Crystal & Symmetry & Method & Result \\
\hline
NaLiTiF$_{6}$ & P312, trigonal & r2SCAN+rVV10 & holes' distance to the next band at their edge 0.17 eV; electrons' least distance to the next band, among the states near their edge 0.00 eV; holes' least distance to the next band, among the states near their edge 0.00 eV \\
HgCd$_{2}$F$_{6}$ & Immm, orthorhombic & r2SCAN+rVV10 & holes' distance to the next band at their edge 0.18 eV; electrons' least distance to the next band, among the states near their edge 4.13 eV; holes' least distance to the next band, among the states near their edge 0.07 eV \\
AlSbO4 & R32 & r2SCAN+rVV10 & holes' distance to the next band at their edge 0.02 eV; electrons' least distance to the next band, among the states near their edge 1.14 eV; holes' least distance to the next band, among the states near their edge 0.00 eV \\
YInF6 & P21/m & r2SCAN+rVV10 & holes' distance to the next band at their edge 0.29 eV; electrons' least distance to the next band, among the states near their edge 1.78 eV; holes' least distance to the next band, among the states near their edge 0.10 eV; distance from the electrons' edge to the other spin's 0.00 eV; distance from the holes' edge to the other spin's 0.00 eV \\